Calculated properties

orthorhombic ReK2O3 [Immm, no. 71]; PBEsol; shear modulus 27 GPa; Young's modulus 69 GPa